Within r²SCAN+D3(BJ)+SOC, H<sub>2</sub>InI<sub>5</sub> (P1, #1) is found to have a formation energy of -0.51 eV per atom.

HgZn3Se2Te2 (R3m) (+2% uniaxial strain along [1-100]) was studied in CAM-B3LYP+SOC, where its volume equals 27.8 Å³ per atom.

Within DFT-PBEsol, PdPtAgGa (I4/mmm) (+2% biaxial strain in the (001) plane) is found to have a density of states within about 0.2 eV of the Fermi level of 0.299 states/eV per atom, an energy relative to the unstrained cell of 5.937 meV/atom and a mean in-plane stress, positive in tension of 2.852 GPa.

ordered Al<sub>0.25</sub>In<sub>0.75</sub>N (P-43m, #215) was studied in DFT-PBEsol, where its energy of mixing from AlN and InN in the F-43m structure equals 32.73 meV/atom.

PdGaAl (F-43m) was studied in SevenNet-0 (machine-learned potential), where its shear modulus (Hill average) equals 14.50 GPa, its Young's modulus (Hill average) equals 41.65 GPa, its elastic constant C11 equals 119.4 GPa, its elastic constant C12 equals 102.8 GPa, its elastic constant C44 equals 21.04 GPa and its Poisson's ratio (Hill average) equals 0.436.

Within DFT-PBEsol, Li<sub>2</sub>SnO<sub>3</sub> (lithium stannate) (Cmc2<sub>1</sub>, #36) is found to have an electron effective mass of 0.44 electron masses.

Within DFT-r2SCAN, BaSrBiInS<sub>5</sub> (Cmc2<sub>1</sub>, #36) is found to have a mean distance from Sr to its 8 nearest neighbours of 3.211 Å.

PtZnSi<sub>4</sub>N<sub>4</sub> (P4<sub>2</sub>/mcm, #132) was studied in r²SCAN+rVV10 (remark: doubtful), where its hole mass (harmonic mean over directions) equals 2.670 m_e.

Within DFT-r2SCAN, Ti<sub>2</sub>Mo<sub>2</sub>C<sub>3</sub> (C2/m, #12) (+1.5% biaxial strain in the (001) plane) is found to have a lattice constant a of 10.21 Å, a lattice constant b of 3.092 Å, a lattice constant c of 5.241 Å, a density of 6.635 g/cm³, a mean distance to the nearest neighbour of 2.095 Å and a shortest distance from Mo to its first shell of neighbours of 2.100 Å.

Within DFT-PBEsol, TiMo<sub>3</sub> (Immm, #71) is found to have a volume of 15.3 Å³ per atom.

Sr<sub>4</sub>YSc<sub>7</sub>O<sub>16</sub> (Pm, #6) (at 4 GPa) was studied in DFT-r2SCAN, where its lowest optical phonon at the zone centre (negative if imaginary) equals 94.48 cm⁻¹, its mean electronic relative permittivity equals 4.162 and its long-wavelength refractive index (mean over directions) equals 2.040.

TeSe<sub>2</sub> (C2/m, #12) (+1% uniaxial strain along [001]) was studied in r²SCAN+D3(BJ) (remark: without LO-TO splitting), where its highest zone-center phonon equals 221 cm⁻¹.

Within GFN1-xTB (tight binding), Ag<sub>8</sub>Al (I4/mmm, #139) is found to have a lowest optical phonon at the zone centre (negative if imaginary) of 77.12 cm⁻¹.

Within DFT-r2SCAN, Y<sub>2</sub>ZnIn (P4/mmm, #123) (+1.2% uniaxial strain along [001]) is found to have a density of states within about 0.2 eV of the Fermi level of 0.642 states/eV per atom, a mean Fermi velocity of 3.741 10⁵ m/s, an energy relative to the unstrained cell of 0.620 meV/atom and a uniaxial stress, positive in tension of 0.596 GPa.

omega-niobium (+3% uniaxial strain along [1-100], other dimensions held) was studied in HSEsol, where its lowest optical phonon at the zone centre (negative if imaginary) equals -163.2 cm⁻¹.

Within DFT-PBEsol, MgCdSe2 (R3m) is found to have a lowest optical phonon at the zone centre (negative if imaginary) of 41.85 cm⁻¹, a mean lattice thermal conductivity at 300 K of 6.916 W/(m K), a lattice thermal conductivity across the c axis at 300 K of 7.412 W/(m K), a lattice thermal conductivity along the c axis at 300 K of 5.924 W/(m K) and a mean lattice thermal conductivity at 300 K with a single isotope of each element of 7.120 W/(m K).

AgInGa (Ima2) was studied in AM05, where its theoretical band gap equals 0.00 eV.

Within DFT-HSE06, SrNiMn<sub>2</sub> (R3m, #160) (remark: not the ground state; without LO-TO splitting) is found to have a highest zone-center phonon of 234 cm⁻¹.

Pb<sub>6</sub>CdSTe<sub>6</sub> (R3m, #160) (+1.5% biaxial strain in the (0001) plane, other dimensions held) was studied in DFT-PBEsol, where its lowest optical phonon at the zone centre (negative if imaginary) equals 19.90 cm⁻¹.

Within r²SCAN+D3(BJ), AgInSnO<sub>4</sub> (I-4, #82) (remark: doubtful: it relaxed to a cell whose proportions differ from the given one's by over 8%) is found to have a theoretical band gap of 0.47 eV.

ZrV<sub>3</sub>P<sub>2</sub> (I4mm, #107) was studied in PET-OMat-S (machine-learned potential), where its formation energy equals -0.88 eV per atom.

Within DFT-r2SCAN, NaBaAlH<sub>6</sub> (F-43m, #216) is found to have an electron effective mass of 0.42 electron masses.

CaNi<sub>2</sub>Ge<sub>2</sub> (I4/mmm, #139) was studied in WC, where its density of states within about 0.2 eV of the Fermi level equals 0.615 states/eV per atom.

Within PET-MAD-S 1.6 (machine-learned potential), YPdIn (P-62m, #189) is found to have a highest zone-centre vibration of the computed cell of 163.6 cm⁻¹.

HgGeSb<sub>2</sub> (R-3m, #166) was studied in DFT-PBEsol, where its bulk modulus equals 65 GPa.

Within DFT-r2SCAN, Zr<sub>2</sub>VC<sub>2</sub>N (P-3m1, #164) is found to have a density of states within about 0.2 eV of the Fermi level of 0.221 states/eV per atom, a Drude plasma energy (mean over directions) of 3.412 eV, a Drude plasma energy (in the basal plane) of 3.816 eV, a Drude plasma energy (along c) of 2.407 eV, a resistivity times mean free path, ρλ (mean over directions) of 21.48 10⁻¹⁶ Ω m² and a resistivity times mean free path, ρλ (in the basal plane) of 17.30 10⁻¹⁶ Ω m².

scheelite-type strontium tungstate was studied in CHGNet 0.3.0 (machine-learned potential), where its highest zone-centre vibration of the computed cell equals 841.7 cm⁻¹.

GaAl<sub>3</sub>Sb<sub>3</sub>As (Pmm2, #25) was studied in revTPSS, where its volume equals 27.7 Å³ per atom.

Within vdW-DF3-opt1, KRbLaBiSe<sub>4</sub> (P2/m, #10) (remark: doubtful) is found to have an electron effective mass of 0.29 electron masses.

Y<sub>2</sub>Cu<sub>6</sub>B (Fm-3m, #225) was studied in SevenNet-l3i5 (machine-learned potential), where its formation energy equals -0.03 eV per atom.

Within MACE-MPA-0 (machine-learned potential), ScAgAl (Amm2) is found to have a volume of 19.3 Å³ per atom.

RbNaMgO2 (C2/c) (+3% biaxial strain in the (001) plane, other dimensions held) was studied in DFT-PBEsol (remark: without LO-TO splitting), where its highest zone-center phonon equals 515 cm⁻¹.